Simulation summary

Compound; Symmetry; System; Functional; Remark; Result
orthorhombic SiS2; -; -4.5% biaxial strain in (010), no Poisson relaxation; PBEsol+D3; doubtful: it relaxed to a cell whose proportions differ from the given one's by over 8%; calculated electronic band gap 2.2 eV
HfReIr2Co2Al2; P-4m2; -; DFT (PBEsol); -; net spin moment 0.1 μB/atom